Compound	Symmetry	Case	Theory	Remark	Classical barrier for electron capture at charge state +1 (configuration-coordinate diagram) [eV]
monoclinic HfO2	P21/c	interstitial Ir, net spin 0 μB at charge +1 and 1 μB at charge 0	DD-r2SCAN	one charge is never the lowest (negative U); the carrier changes its orbital on the way; from an extrapolated curve; such barriers missed their lab check, and real ones can be far lower	0.07